Simulation summary

hexagonal GaP; AFQMC; cohesive energy: 3.757 eV/atom; vs expt.: GaP (zincblende, F-43m): cohesive energy 3.51 eV per atom
intermetallic ScCdGaAl (Pmmm, #47); r²SCAN; density: 5.742 g/cm³; mean distance to the nearest neighbour: 2.936 Å; lattice constant a: 4.127 Å; lattice constant b: 4.178 Å; lattice constant c: 4.261 Å; mean distance from the Cd site to its 12 nearest neighbours: 2.962 Å